First-principles data

AlTa2C in P6_3/mmc, #194, La_{Ta} | optB86b-vdW on r²SCAN geometries (remark: not checked against measurements) | La impurity formation energy, referenced to bulk La and bulk Ta 3.03 eV